formula  space group  theory  result
PdPt3S8  R-3m  r2SCAN+rVV10  E_hull 34 meV per atom; E_coh 4.34 eV/atom; density ρ 6.64 g/cm^3; ΔE_f with SOC -0.388 eV/atom
MgSb₂O₂(PO₄)₂  No. 1  r²SCAN  volume per atom 14.0 Å3/atom